| Compound | Case | Method | Remark | ⁶⁷Zn quadrupole coupling C_Q (eQV_zz/h) [MHz] |
|---|---|---|---|---|
| low-density a-InGaZnO<sub>4</sub> model with ρ = 5.53 g·cm⁻³ | Zn atom (bonded to 4 O; 2.36 Å from the defect) at interstitial H (charge -1; as a hydroxyl; nearest metals Zn at 2.4 Å, Ga at 2.4 Å, Ga at 2.5 Å, Ga at 2.6 Å and In at 2.7 Å) | LAK on r2SCAN geometries | such values missed their lab check; a learned potential made the glass; metals trap two of the electrons, and in HSE06 such forms are almost never as stable as charge +1; includes a lasting rearrangement of the glass | 15.6 |